Simulation summary

crystal & symmetry & method & remark & result \\
\hline
Hf3SnO8 & Immm & hybrid DFT (HSE06) & - & computed band gap 4.40 eV \\
BiSn & I$\bar{4}$m2 & DFT (PBEsol) & doubtful: it includes the strain energy of another functional's geometry & formation energy per atom 0.03 eV/atom \\